Computed values

rev-vdW-DF2//r2SCAN+rVV10 predicts that the reaction H(surface) + HF(g) → F(surface) + H2(g) on Ge(111), H-capped at every top Ge atom, with F in place of 7.2 H per nm² (cell area 1.25 nm²) (remark: r2SCAN+rVV10 missed its lab check on metals) has a mean reaction energy (from zero up to this coverage) of -0.28 eV and a mean reaction energy (from 4.8 per nm² up to this coverage) of -0.15 eV.